{"formula": "Sc2Mo3Ge4", "sg": "Pnma", "xc": "r2SCAN meta-GGA", "net magnetic moment [μB/atom]": 0.00}
{"formula": "YSc15In32O72", "sg": "#143", "xc": "r2SCAN meta-GGA", "net magnetic moment [μB/atom]": 0.00}